Formula & Symmetry & Case & Functional & Remark & Result \\
\hline
Co3AgAl4 & P4/mmm & - & r²SCAN & - & average DOS within approximately ±0.2 eV of the Fermi level 0.453 states/eV per atom \\
rock-salt indium monoselenide & Fm-3m, no. 225 & - & PBEsol & - & average DOS within approximately ±0.2 eV of the Fermi level 0.484 states/eV per atom; average band velocity magnitude at E$_F$ 8.748 10⁵ m/s \\
tetragonal UCoP$_2$ & P4/nmm, no. 129 & uniaxially strained by +1% along [001] & PBEsol & - & average DOS within approximately ±0.2 eV of the Fermi level 1.629 states/eV per atom; degree of spin polarisation around E$_F$ 49.90 %; maximum site-projected spin moment 1.258 μB; energy difference ΔE with respect to the unstrained lattice 0.444 meV per atom; longitudinal stress in uniaxial tension (+) or compression (−) 0.889 GPa \\
tetragonal V$_2$MoGe$_2$ & P4/mbm, no. 127 & (110) biaxial strain, ε = +1% & r²SCAN & - & average DOS within approximately ±0.2 eV of the Fermi level 0.807 states/eV per atom; energy difference ΔE with respect to the unstrained lattice 2.735 meV per atom; average in-plane normal stress (+ tensile, − compressive) 3.046 GPa \\
orthorhombic Co$_2$PtNi & Amm2, no. 38 & - & LDA & doubtful: the average over energy may be far from the value at the Fermi level itself, and can even change the other way & average DOS within approximately ±0.2 eV of the Fermi level 1.067 states/eV per atom; degree of spin polarisation around E$_F$ -64.54 % \\
orthorhombic ZrTaAu$_8$ & Cmmm, no. 65 & - & WC & - & average DOS within approximately ±0.2 eV of the Fermi level 0.499 states/eV per atom \\
orthorhombic PdNiCuSn & Pmmm, no. 47 & +3.6% [001]/[010] shear strain & LDA & - & average DOS within approximately ±0.2 eV of the Fermi level 0.422 states/eV per atom; average band velocity magnitude at E$_F$ 5.956 10⁵ m/s; energy difference ΔE with respect to the unstrained lattice 3.553 meV per atom; stress in shear 2.391 GPa \\
cubic Hf$_4$BP$_3$ & Pm-3m, no. 221 & 3 GPa & HSE06 & - & average DOS within approximately ±0.2 eV of the Fermi level 0.222 states/eV per atom \\
trigonal TiZrTaSe$_6$ & P3m1, no. 156 & (0001) biaxial strain, ε = +3% & r²SCAN+rVV10 & - & average DOS within approximately ±0.2 eV of the Fermi level 0.412 states/eV per atom; energy difference ΔE with respect to the unstrained lattice 18.13 meV per atom; average in-plane normal stress (+ tensile, − compressive) 3.998 GPa \\
trigonal Ga$_3$SbAs$_4$ & P3m1, no. 156 & in the unit cell of Ga$_3$AlAs$_4$ & PBEsol & - & average DOS within approximately ±0.2 eV of the Fermi level 0.360 states/eV per atom \\
hexagonal TiZr$_3$SiGe & P-6m2, no. 187 & - & r²SCAN & - & average DOS within approximately ±0.2 eV of the Fermi level 0.261 states/eV per atom \\
Cu3Au-type PdCu$_3$ & - & uniaxially strained by -1.5% along [110] & PBEsol & doubtful: the k-mesh, or the interpolation on it, may be too coarse & average DOS within approximately ±0.2 eV of the Fermi level 0.374 states/eV per atom; average band velocity magnitude at E$_F$ 6.944 10⁵ m/s \\
orthorhombic RuCo$_2$GeSi$_2$ & Amm2, no. 38 & - & HSE06 & - & average DOS within approximately ±0.2 eV of the Fermi level 0.197 states/eV per atom; degree of spin polarisation around E$_F$ 21.66 %; maximum site-projected spin moment 1.246 μB \\
trigonal Fe$_2$In$_3$ & P-3m1, no. 164 & (0001)-plane biaxial strain: +2%, cell clamped out of plane & WC & - & average DOS within approximately ±0.2 eV of the Fermi level 0.425 states/eV per atom; degree of spin polarisation around E$_F$ -40.79 %; maximum site-projected spin moment 2.386 μB; energy difference ΔE with respect to the unstrained lattice 9.799 meV per atom; average in-plane normal stress (+ tensile, − compressive) 4.049 GPa \\
Ti4FeRh & P4/mmm & -1% uniaxial strain along [110] & LDA & - & average DOS within approximately ±0.2 eV of the Fermi level 0.867 states/eV per atom \\
rock-salt tantalum carbide & Fm-3m, no. 225 & - & LDA & - & average DOS within approximately ±0.2 eV of the Fermi level 0.318 states/eV per atom; average band velocity magnitude at E$_F$ 9.368 10⁵ m/s \\
orthorhombic HfTiSi$_4$ & F222, no. 22 & - & PBEsol & - & average DOS within approximately ±0.2 eV of the Fermi level 0.345 states/eV per atom \\
orthorhombic Sr$_4$Ga$_3$Ge & Pmm2, no. 25 & - & LAK & - & average DOS within approximately ±0.2 eV of the Fermi level 0.672 states/eV per atom \\
rhombohedral Ag$_6$Si & R-3m, no. 166 & - & r²SCAN+rVV10 & - & average DOS within approximately ±0.2 eV of the Fermi level 0.251 states/eV per atom \\
CaLiGa3 & I-4m2 & on the lattice of CaZnGa3 & HSE06 & - & average DOS within approximately ±0.2 eV of the Fermi level 0.328 states/eV per atom; Hill shear modulus 33.37 GPa; Young's modulus E in the Hill approximation 82.35 GPa; C$_{11}$ 99.90 GPa; C$_{12}$ 14.73 GPa; C$_{13}$ 35.76 GPa \\
Nb2Co3Cu & R-3m & -1% biaxial strain in the (10-10) plane & MVS & - & average DOS within approximately ±0.2 eV of the Fermi level 1.299 states/eV per atom \\
Cs2Cu2CrTe4 & C2/m & - & r²SCAN & - & average DOS within approximately ±0.2 eV of the Fermi level 0.340 states/eV per atom; degree of spin polarisation around E$_F$ 10.15 %; maximum site-projected spin moment 3.352 μB \\
cubic cobalt mononitride & F-43m, no. 216 & (110) biaxial strain, ε = -1% & HSE06 & - & average DOS within approximately ±0.2 eV of the Fermi level 0.571 states/eV per atom; average band velocity magnitude at E$_F$ 6.133 10⁵ m/s \\
orthorhombic LaNi$_2$Ge & Cmcm, no. 63 & (001) biaxial strain, ε = +1.6% & r²SCAN & - & average DOS within approximately ±0.2 eV of the Fermi level 0.697 states/eV per atom; energy difference ΔE with respect to the unstrained lattice 4.142 meV per atom; average in-plane normal stress (+ tensile, − compressive) 2.385 GPa \\
tetragonal HfPd$_8$ & I4/mmm, no. 139 & +3% strain along the [001] axis, no transverse cell relaxation & PBEsol & - & average DOS within approximately ±0.2 eV of the Fermi level 0.995 states/eV per atom; energy difference ΔE with respect to the unstrained lattice 10.17 meV per atom; longitudinal stress in uniaxial tension (+) or compression (−) 6.803 GPa \\
HfZrSi2 & P4/mmm & - & PBEsol & - & average DOS within approximately ±0.2 eV of the Fermi level 0.239 states/eV per atom; average band velocity magnitude at E$_F$ 3.850 10⁵ m/s \\
tetragonal W$_2$CrMo & P4/mmm, no. 123 & - & LDA & - & average DOS within approximately ±0.2 eV of the Fermi level 0.580 states/eV per atom; average band velocity magnitude at E$_F$ 5.203 10⁵ m/s \\
tetragonal Ir$_5$GaAl$_4$ & P4/mmm, no. 123 & +3% [110]/[001] shear strain & vdW-DF3-opt2 & - & average DOS within approximately ±0.2 eV of the Fermi level 0.307 states/eV per atom \\
tetragonal Au$_2$CdZn & I4/mmm, no. 139 & - & MS1 & doubtful: it relaxed to a cell whose proportions differ from the given one's by over 8% & average DOS within approximately ±0.2 eV of the Fermi level 0.243 states/eV per atom; average band velocity magnitude at E$_F$ 14.64 10⁵ m/s; E − E(P4/mmm) 58.85 meV per atom \\
tetragonal Mo$_2$RhAl & P4/mmm, no. 123 & in the unit cell of Mo$_2$RhCo & LDA & - & average DOS within approximately ±0.2 eV of the Fermi level 0.659 states/eV per atom; average band velocity magnitude at E$_F$ 3.092 10⁵ m/s \\
Al4N2AsSb & Pmm2 & +1% biaxial strain in the (100) plane & HSE06 & - & average DOS within approximately ±0.2 eV of the Fermi level 0.132 states/eV per atom \\
hexagonal ZrPtGa & P-62m, no. 189 & - & r²SCAN+rVV10 & - & average DOS within approximately ±0.2 eV of the Fermi level 0.234 states/eV per atom \\